compound, case, functional, proportion of the vibrational mode's kinetic energy localised on the lithium of the defect, proportion of the vibrational mode's kinetic energy carried by an N neighbour 2.03 Å away from the Li of the defect (greater share of 2 such neighbours), mode kinetic energy fraction on N at 2.03 Å from the defect Li atom (lower value of 2 such neighbors), kinetic energy fraction of the mode localized on a Ga atom near the defect, "modal KE fraction (N neighbour, 1.99 Å from defect Li)", tilt of the defect Li atom's oscillation direction away from the c-axis [°]
gallium(III) nitride (GaN), "Li-In pair (LiGa–InGa), charge -2, Cs symmetry, local vibrational mode: the 7th highest of 9, in a phonon gap", DFT-r2SCAN, 0.34, 0.23, 0.07, 0.06, 0.03, 83